DFT results

According to HISS, substitutional C on an O site near the amorphous Al2O3/amorphous InGaZnO4 interface (6.9 Å into the a-InGaZnO4 from interface 1) (remark: one site in one model; one charge is only metastable; includes a wider rearrangement of the stack; an unsure charge correction; the same calculation in HSE06 missed its lab check) has a transition level above valence band of amorphous InGaZnO4 (+6/+5) of 5.50 eV.

At the HISS level, Zn on Si's site near the interface of amorphous SiO2 on amorphous InGaZnO4 (2.3 Å into the amorphous SiO2 from interface 1, at a site bonded to 4 O) (remark: one site in one model; the same calculation in HSE06 missed its lab check) shows a transition level above valence band of amorphous InGaZnO4 (-1/-2) of 3.43 eV.

According to TASK, substitutional Ga on an Hf site near the amorphous HfO2/amorphous InGaZnO4 interface (0.6 Å from interface 2 in a-HfO2, coordinated by 8 O) (remark: one site in one model; the glass itself may hold the carrier; involves a charge at which the stack's own anions bond to each other; the same calculation in HSE06 missed its lab check) has a transition level above valence band of amorphous InGaZnO4 (+1/-1) of 0.62 eV.